Simulation summary

Within r2SCAN, for one domain at 0 K, CaMg$_2$Ga$_2$N$_4$ (Cm, #8) is found to have a size of the longitudinal piezoelectric coefficient d along c of 1.2 pC/N.

Within r2SCAN, from the Fermi surface, TiCo$_2$Ir (P4/mmm, #123) is found to have a mean plasma frequency of 4.43 eV.

Within r²SCAN, WIrPt (Pnma) is found to have a formation energy of -0.29 eV/atom.

Within optB86b-vdW, TlScO2 (Pmmn) is found to have a volume of 16.4 Å³/atom.